Calculated properties

compound	case	method	remark	result
the reaction Ru(tmm)(CO)3* → Ru(CO)3* + tmm* on Ru(0001) precovered with 3.8 NH per nm²	1.59 nm² cell, tmm: trimethylenemethane	harmonic transition-state theory on RPBE//rev-vdW-DF2	an adsorbed state may be short-lived; the barrier may be too high, as the path starts above the reactants' lowest state; DFT didn't follow the whole path; may be too fast, as any rise to the separated fragments isn't counted	log10 of the forward rate coefficient in s⁻¹ at 200 °C 4.4; log10 of the forward rate coefficient in s⁻¹ at 300 °C 5.9; log10 of the forward rate coefficient in s⁻¹ at 400 °C 7.0
the reaction MoOCl4* → MoCl4* + O* on Mo(321)	-	harmonic transition-state theory on r²SCAN+rVV10//rev-vdW-DF2	the same calculation in rev-vdW-DF2 missed its lab check on barriers; it probably has a faster way to split; only an estimate, as no saddle converged; further bonds break past the saddle	log10 of the forward rate coefficient in s⁻¹ at 200 °C 9.2; log10 of the forward rate coefficient in s⁻¹ at 300 °C 9.8; log10 of the forward rate coefficient in s⁻¹ at 400 °C 10.2; log10 of the reverse reaction rate per site in s⁻¹ at unit coverages and 300 °C 3.0; log10 of the reaction probability per gas-surface collision at 300 °C 0.0